CdI2 (cadmium iodide), S_I center in a sheet, 1 in 24 by HSE => electron affinity χ 5.78 eV
PbS2 (lead(IV) sulfide) (space group No. 58), (100)-oriented surface, 10.8 Å film by GGA-PBEsol => electron affinity χ 3.89 eV
6H-BaFeO3 (space group P63/mmc), Ta substituting for Fe (site 2 of 2), 1 in 6 by HSE => energy of substitution -8.02 eV
Hf3Ta3NbC7 (space group No. 1), Cl_C center (site 4 of 7), 1 in 14 by GGA-PBEsol => D(E) averaged from about 0.4 eV below to about 0.4 eV above EF 0.293 states/eV per atom